{"compound": "Hf3GeO8", "space_group": "P2/m", "system": "neutral germanium-on-hafnium antisite defect (Ge_Hf) (site 2 of 2), 24-site supercell, all Δμ = 0 relative to the elemental phases", "method": "DFT-PBEsol", "formation energy [eV]": 6.0}
{"compound": "InGaAl3N5", "space_group": "Cm", "system": "carbon-for-nitrogen substitution (C_N) (next to 2 Al, 1 Ga and 1 In), 1 out of 15", "method": "DFT-PBEsol", "substitution energy [eV]": 4.1}
{"compound": "SrSnH6", "space_group": "R-3", "method": "HSE03", "onset of strong absorption (10 per μm) [eV]": 3.673, "reflectance at 589 nm [%]": 15.60, "refractive index at 589 nm": 2.306, "extinction coefficient at 589 nm": 0.000, "refractive index at 193 nm": 2.560, "extinction coefficient at 193 nm": 1.683}
{"compound": "V6SnGe", "space_group": "Pm-3", "method": "DFT-PBEsol", "density of states within about 0.4 eV of the Fermi level [states/eV per atom]": 1.301}